| Crystal | Case | Functional | Remark | ε(+1/0) − E_VBM at ΔV/V = -1.5% (hydrostatic) [eV] | ε(+1/0) − E_VBM at ΔV/V = +1.5% (hydrostatic) [eV] | E_v-referenced +1/0 charge-state transition energy at -2% biaxial strain in the (001) plane, most favourable orientation [eV] | E_v-referenced +1/0 charge-state transition energy at +2% biaxial strain in the (001) plane, most favourable orientation [eV] | (+1/0) charge transition level above the VBM at -1% strain under uniaxial stress along [110], most favorable defect orientation [eV] | (+1/0) charge transition level above the VBM at +1% strain under uniaxial stress along [110], most favorable defect orientation [eV] |
|---|---|---|---|---|---|---|---|---|---|
| GaAs | tungsten on the gallium site, ground-state configuration in each charge state | HSE | the spin is unsure | 0.915 | 0.942 | 0.797 | 0.788 | 0.857 | 0.896 |